DFT results

We ran PBEsol on trigonal ordered In0.5Ga0.5P [No. 156] and found that its formation energy per atom is -0.3 eV per atom. When the (100) surface of In4GaAs5 [I-4m2] (6.4 Å film) is calculated with LDA (remark: doubtful: it includes the strain energy of another functional's geometry), the specific surface energy is 0.7 J m⁻². We ran HSE06 on the (100) tetragonal Cl2 Cs2 F4 Pt1 surface [No. 139] (d_slab = 10.4 Å) and found that its EA is 4.1 eV. When the neutral point defect V(Cu) in orthorhombic B1 Cu1 Sc1 [No. 63] (calculated in a cell of 30 atoms) is calculated with HSE06, the near-Fermi-level density of states (DOS, window half-width ≈ 0.4 eV) is 0.268 states/eV per atom.